Computed values

crystal & space group & case & theory & density of states within about 0.2 eV of the Fermi level [states/eV per atom] & mean Fermi velocity [10⁵ m/s] & spin polarisation near the Fermi level [%] & largest spin moment on one atom [μB] & energy relative to the unstrained cell [meV/atom] & uniaxial stress, positive in tension [GPa] \\
\hline
CrIr3 & Pm-3m & +1.5% uniaxial strain along [111] & OFR2 & 0.716 & 5.722 & 40.34 & 1.962 & 5.953 & 9.338 \\